First-principles data

* monoclinic HfO$_2$, Bi at the Hf position, charge 0, spin 1/2, about C1 symmetry, nucleus: O with 3 Hf at 2.11 to 2.24 Å and 1 Bi at 2.33 Å, 2.33 Å from the atom with the most spin: r2SCAN on HSE06 geometries (remark: this charge is never the stable one) ¹⁷O NQCC -1.95 MHz, spin-up minus spin-down electron count in the atom's Voronoi cell 0.066 electrons
* amorphous gallium zinc oxide with an atomic Ga:Zn ratio of 5:1, Ga atom (bonded to 4 O at 1.80 to 1.90 Å), defect-free quenched configuration #8: r2SCAN with semicore states (remark: such values missed their lab check; a learned potential made the glass) gallium-71 quadrupolar coupling C_Q -13.4 MHz
* TaC (Fm-3m), P migration by the interstitial mechanism, at rest P takes a site of C and pushes that atom out, at the highest saddle for diffusion in three dimensions, P next to 2 C: r2SCAN lower P vibrational frequency ħω normal to the jump path in a rigid host lattice 63 meV, ħω of P (stiffer of two modes perpendicular to the path, fixed host) 84 meV
* amorphous In-Ga-Zn oxide (In:Ga:Zn = 2:1:3), O atom (bonded to 1 In, 1 Ga and 2 Zn; 2.88 Å from the defect) at an O vacancy (charge +2; the missing O was bonded to 2 In and 2 Zn; nearest metals In at 2.3 Å, In at 2.6 Å, Zn at 2.7 Å, Zn at 3.0 Å and Zn at 3.1 Å): r2SCAN (remark: such values missed their lab check; a learned potential made the glass) electric quadrupole coupling constant C_Q of the O-17 nucleus -2.64 MHz, quadrupolar asymmetry 0.68
* second transition state in the aqueous cleavage of the Ge-Ge bond of GeH2(OH)-GeH3 (a cluster model of germanium) by HF2⁻ with NH4⁺, 3 further explicit waters, etchant at 1 mol/L, its parts already together, direct path with no adduct; at this point: H transfer: B3LYP-D4/C-PCM interatomic distance r(Ge-Ge) for the bond to the departing group 4.086 angstrom, magnitude of the imaginary vibrational frequency 908 cm^-1
* cyclo[C(CH3)CCCHCH(O)] adsorbed on Ir(100): RPBE//rev-vdW-DF2 (remark: the same calculation in rev-vdW-DF2 missed its lab check) ΔE$_f$ (vs. CH$_4$(g), H$_2$O(g), H$_2$(g)) 8.38 eV
* amorphous gallium zinc oxide with an atomic Ga:Zn ratio of 2:1, O atom (bonded to 2 Ga and 1 Zn; 3.91 Å from the defect) at an O vacancy holding one H (charge -1; as H on metal; the missing O was bonded to 3 Ga; nearest metals Ga at 1.5 Å, Ga at 1.7 Å, Ga at 2.1 Å, Zn at 3.6 Å and Ga at 3.6 Å): LAK on r2SCAN geometries (remark: such values missed their lab check; a learned potential made the glass; metals trap two of the electrons) electric quadrupole coupling constant C_Q of the O-17 nucleus 4.61 MHz
* InP, P-on-In antisite, net spin moment: 1 μB for charge +1, 0 μB for charge 0, metastable defect configuration for charge 0: HSE06 (remark: such values missed their lab check) relaxation energy in charge state +1, from the equilibrium geometry of charge state 0 0.22 eV, Huang–Rhys factor for lattice relaxation after the charge-state change 0 → +1, evaluated in charge state +1 17, effective mode energy in charge state +1, one-dimensional +1/0 configuration coordinate 12 meV, relaxation energy in charge state 0, from the equilibrium geometry of charge state +1 0.22 eV, Huang–Rhys factor for lattice relaxation after the charge-state change +1 → 0, evaluated in charge state 0 15, effective mode energy in charge state 0, one-dimensional +1/0 configuration coordinate 13 meV
* bare NiAl(110), ordered monolayer of the phosphonic acid C12H24F3O3P (R-PO(OH)2 → RPO3H* + ½ H2, R = 12,12,12-trifluorododecyl), 2.89 molecules per nm², 1 per cell: BEEF-vdW on rev-vdW-DF2 geometries (remark: this kind of calculation missed its lab check; such changes were mostly too negative) work function shift ΔΦ on coating -1.09 eV
* h-BN, Be at the B position complexed with O at the N position, at the measured lattice, charge 0, atom: B with 2 N at 1.42 to 1.43 Å and 1 O at 1.44 Å, 1.4 Å from the defect: r2SCAN ΔSCF (remark: such values missed their lab check, which had only other elements) ΔBE(B 1s) vs. defect-free bulk 1.37 eV, initial-state B 1s binding-energy shift with respect to the pristine crystal 1.27 eV, ΔE$_B$(B 1s) due to final-state effects (vs. the pristine host) 0.10 eV
* the first transition state in the aqueous cleavage of the Si-Ge bond of Si(GeH3)(OH)2-GeH3 (a cluster model of SiGe) by F⁻, 6 further explicit waters, etchant at 1 mol/L, associative path; at this point: Si-F forms: ωB97M-V/SMD//B3LYP-D4 Wiberg bond index of the Si–Ge bond to the leaving group 0.90, net atomic charge of the silicon centre from intrinsic atomic orbitals 1.19 e, IAO partial charge of the leaving germanium atom 0.16 e, Si-F Wiberg bond order (forming bond) 0.20
* layered hexagonal (held flat) AlN with Ga on 8.33% of the cation sites and Y on 8.33% of the cation sites, stress-free, one quasi-random Al40Ga4Y4N48 cell: r2SCAN+rVV10 (remark: not checked against measurements) lattice parameter a 3.355 angstrom, lattice constant c 4.269 angstrom
* bare TiN(100), surface Ti atom (bonded to 5 N, and to F of the adsorbate; 0.1 Å below the adsorbate-free surface's top heavy atom; one of 4 alike) beside the adsorbed product of the step WF5* → WF4* + F* (earlier: WF6 dissociates at its bond to F), coverage 0.86 per nm²: r2SCAN on r2SCAN+rVV10 geometries (remark: the product may have lower forms) Bader charge on Ti in the ground state 1.94 e, Ti Bader charge (core-hole state, incl. hole charge) 1.52 e, on-site spin magnetic moment μ$_s$ of Ti (ground state, no core hole) 0.00 μB, local spin moment of Ti in the presence of the core hole 1.86 μB, range of initial-state Ti 2p3/2 core-level shifts among like atoms (max − min) 0.43 eV
* AlN(0001) with a 3:4 ratio of adsorbed F to top-layer Al, C atom (bonded to H, N and C; C-N 1.35 Å, C-C 1.37 Å) of intact adsorbed pyridine, coverage 1.00 × 10¹⁴ cm⁻²: r2SCAN ΔSCF on r2SCAN+rVV10 geometries (remark: not checked against measurements; the slab has an unscreened polarization field; a bond of the surface opens) ΔE$_B$(C 1s) vs. C bonded to H, N and C in gas-phase pyridine 0.52 eV, initial-state part of the C 1s shift (relative to C bonded to H, N and C in gaseous pyridine) 1.95 eV, final-state (screening) part of the C 1s shift (relative to C bonded to H, N and C in gaseous pyridine) -1.43 eV
* hydroxylated α-Al2O3(1-102), with 4.1 terminal OH and 4.1 bridging OH per nm², Cl atom (bonded to Hf; accepting an H bond from O; one of 2 alike) of intact adsorbed HfCl4, coverage 0.82 per nm²: PBEsol ΔSCF on r2SCAN+rVV10 geometries (remark: not checked against measurements; a bond of the surface opens) Cl 2p3/2 binding energy shift relative to Cl bonded to Hf in gas-phase HfCl$_4$ -3.25 eV
* the aqueous cleavage of the Si-N bond of Si(NH2)2(OH)-NHSiH3 (a cluster model of silicon nitride) by water, 6 further explicit waters, in pure water, associative path: B3LYP-D4/C-PCM (remark: this method missed its lab check; ωB97M-V's Si-N barriers are far below those from measured etch rates) Gibbs free energy rise ΔG (25 °C, between the two barrier-defining points of ωB97M-V) 45.9 kJ/mol
* 4H-SiC, interstitial C complexed with O in an interstitial position, spin magnetic moments of 1 and 0 μB in charge states +1 and 0, respectively: r2SCAN (remark: other motions may carry the capture; such barriers missed their lab check, and real ones can be far lower) electron capture barrier from Marcus theory (initial charge state +1) 0.02 eV
* clean GaN(10$\bar{1}$0), N atom (bonded to 3 H, and to Ga of the surface; donating an H bond to N) of intact adsorbed NH3, coverage 1.01 × 10¹⁴ cm⁻²: r2SCAN ΔSCF on r2SCAN+rVV10 geometries (remark: not checked against measurements) ΔBE(N 1s) vs. gas-phase NH$_3$ (reference N bonded to 3 H) 0.18 eV, N 1s BE shift, initial-state part (reference: N bonded to 3 H in gas-phase NH$_3$) 2.67 eV, N 1s BE shift due to final-state effects, referenced to N with 3 bonded H neighbors in NH$_3$ vapor -2.49 eV
* substitutional Cl at the O site in a-InGaZnO with In:Ga:Zn = 1:3:2, site mean: DD-PBE0 (remark: a learned potential made the glass; not checked against measurements; a lower hop is often missed; one hop doesn't show how mobile it is) minimum migration barrier for a single Cl hop in the +1 charge state 1.43 eV
* quartz (SiO$_2$) (#154), B at the Si position complexed with Li in an interstitial position, most stable geometry for each charge state: HSE06 (remark: not checked against measurements) (+/0) defect level above the top of the valence band 0.78 eV
* clean Mo(110), band of the skeletal bend at CH bonded to two C and three Mo (mixed with the symmetric Mo-C stretch of CH bonded to two C and three Mo; the 4th highest in wavenumber of 5 such; one mode per cell) at the reacting site after the step Pt(MeCp)Me3 → Pt(MeCp)Me2* + Me*, in-plane cell area of 1.1 nm²: rev-vdW-DF2 (remark: not checked against measurements; other bonds also changed, which the equation doesn't show; the product may have lower forms) integrated IR absorption intensity per cell, polarised along the surface normal 0.1 km/mol
* monoclinic ZrO2 (P21/c), Ga on Zr's site next to N on O's site, charge -1, spin 1/2, on the O site with 3 Zr at a mean 2.09 Å, about C1 symmetry, nucleus: O with 3 Zr at 2.05 to 2.17 Å, 2.8 Å from the atom with the most spin: HSE06 (remark: this charge is never the stable one) ¹⁷O isotropic hyperfine coupling constant -11.6 MHz, A$_{dip}$(¹⁷O) (A∥ = A$_{iso}$ + 2A_dip) -5.43 MHz, ¹⁷O NQCC 0.78 MHz, η$_{EFG}$ 0.81, spin-up minus spin-down electron count in the atom's Voronoi cell 0.032 electrons, spin-up minus spin-down s occupation in the atom's PAW sphere 0.002 electrons
* bare Ta(110), surface Ta atom (bonded to H and 10 Ta; level with the adsorbate-free surface's top heavy atom; one of 2 alike) beside reacted HBr (split into Br (on Ta) and H (on Ta)), coverage 0.81 per nm²: r2SCAN on r2SCAN+rVV10 geometries (remark: other products may be lower) Bader charge on Ta in the ground state 0.09 e, Ta Bader charge (core-hole state, incl. hole charge) -0.61 e, range of initial-state Ta 4f7/2 core-level shifts among like atoms (max − min) 0.13 eV
* dissociation of adsorbed MoCl$_4$ into MoCl$_3$* and Cl* on Si-terminated Mo$_3$Si(110) bearing 7.4 CH$_3$ per nm², in-plane cell area 1.35 nm²: harmonic transition-state theory on RPBE//rev-vdW-DF2 (remark: the layer has a lower arrangement that the search missed; the layer rearranges into a higher form than its reference, and a lower one may exist; may be too fast, as any rise to the separated fragments isn't counted; the reactant is unbound in this method, so this means little) log10 of the forward rate coefficient in s⁻¹ at 200 °C -31.7, log10 of the forward rate coefficient in s⁻¹ at 300 °C -24.6, log10 of the forward rate coefficient in s⁻¹ at 400 °C -19.6
* ferroelectric LiNbO$_3$ (#161), Sc at the Li position: DD-RSH-CAM nearest-neighbor Sc-O distance (charge state +2) 2.06 angstrom, magnitude of the Sc displacement from its lattice site for defect charge +2 0.00 angstrom, nearest-neighbor Sc-O distance (charge state +1) 2.05 angstrom, magnitude of the Sc displacement from its lattice site for defect charge +1 0.03 angstrom
* α-AlF$_3$(01$\bar{1}$2), five-coordinated site, reaction Al* + 3 F* + CF3COOH(g) → Al vacancy + AlF2(CF3COO)(g) + HF(g) at a top Al atom (originally bonded to 5 F), surface area of 1.92 nm² per cell: rev-vdW-DF2//r2SCAN+rVV10 (remark: r2SCAN+rVV10 missed its lab check on which materials etch) overall reaction energy per atom removed 4.60 eV
* parallel bilayer of GaSe-type AlSe in AbbA BccB stacking, site letters run upward through the stack, cations lowercase and anions uppercase: HSE06 on r2SCAN+rVV10 geometries (remark: not checked against measurements) VBM relative to the vacuum level above (at 0.21 of the way from Γ to K) -6.095 eV, layer-projected weight of the valence band maximum (VBM) on layer 1 from the bottom 50 %, layer-projected weight of the valence band maximum (VBM) on layer 2 from the bottom 50 %, conduction band minimum at M relative to the top vacuum level -3.768 eV, wavefunction weight on layer 1 from the bottom at the conduction band edge E$_c$ 45 %, wavefunction weight on layer 2 from the bottom at the conduction band edge E$_c$ 55 %
* the reaction SiHCl3* → SiHCl2* + Cl* on Si-terminated IrSi(011) (axes b < a < c) precovered with 5.1 F per nm², 1.57 nm² cell: RPBE//rev-vdW-DF2 (remark: not checked against measurements) reaction energy with each species adsorbed separately 0.23 eV
* amorphous phase of LaAlO$_3$, one H2 molecule, at one cell's bottleneck, in a ring of 1 Al, 3 La and 4 O atoms, centred 1.83 Å from the nearest atom of the undisturbed glass, closest contact H to O 1.89 Å: PBE0-D3(BJ) on r2SCAN+rVV10 geometries (remark: not checked against measurements; a learned potential made the glass; for the intact gas, which may also react with the glass; a lower path may be missing) bottleneck energy of the easiest permeation path through the glass, relative to the permeant in vacuum 1.22 eV
* interstitial C at the Σ5 (310)[001] symmetric tilt grain boundary in L12 Al$_3$Sc, solute concentration at the boundary of 1 atom/1.06 nm²: r2SCAN (remark: not checked against measurements) Rice-Wang embrittlement energy per solute atom, signed negative for embrittlers and positive for cohesion enhancers, solute at its lowest-energy site on either fracture surface -0.16 eV, change in work of separation per area, solute in the most favourable surface site on either side of the fracture -0.02 J m⁻², segregation energy at the free surface for the solute in its preferred site on either fracture surface, zero at an interstitial site in bulk Al$_3$Sc (negative = segregates) -1.02 eV
* bond scission of adsorbed SiH$_3$ that gives SiH$_2$* and H* on platinum (111): optB88-vdW//rev-vdW-DF2 (remark: the same calculation in rev-vdW-DF2 missed its lab check; the saddle is mainly another motion than the bond's breaking) barrier height from the adsorbed reactant to the transition state 0.02 eV
* C_2O≡Si• center near the SiO$_2$/3C-SiC(001) interface, 0.7 Å into the 3C-SiC from interface 1: r2SCAN (remark: one site in one model; shallow levels aren't counted) stable charge with the Fermi level at the VBM of 3C-SiC 1 e, stable charge with the Fermi level at the CBM of 3C-SiC 0.00 e